Simulation summary

Formula, Symmetry, Case, Theory, Remark, Result
ZnGaAlSe2TeS, P1, -, PBEsol, -, calculated Eg^dir 1.424 eV
As4GeS8, F-43m, at 4.5 GPa, HSE06, doubtful: two programs disagree under PBEsol, calculated band-gap energy 1.50 eV